DFT results

Task: estimate the PBEsol ΔSCF on r2SCAN+rVV10 geometries result for an Al atom (in C2H6Al; bonded to 2 C, and to 2 O of the surface) of the adsorbed product of the step O-H* + AlMe3 → O-AlMe2* + CH4 on amorphous Al$_2$O$_3$ surface with OH at an areal density of 7.2 nm⁻² (coverage 0.90 per nm²) (remark: its lab check passed, but had no case like this; one small patch, and a learned potential made the glass; the surface is metastable, as it has a lower form; its calibration, in a metal, may not carry over; the product may have lower forms).
Answer: BE(Al 2p3/2) relative to E$_{vac}$ of the surface prior to adsorption (single-line experimental calibration) 78.45 eV